DFT results

Calculations on AlIn2Sr3 (Pnma, #62) with DFT-r2SCAN yield an average Sr Bader charge of 1.31 e, an average In Bader charge of -1.73 e and an average Al Bader charge of -0.46 e.